{"compound": "monoclinic Ga6AlN7", "space_group": "Cm, No. 8", "system": "V(N) (q = 0) (site 5 of 7), 28-atom cell, from the pure elements", "method": "SevenNet-l3i5 (machine-learned potential)", "defect formation enthalpy ΔHf [eV]": 4.38}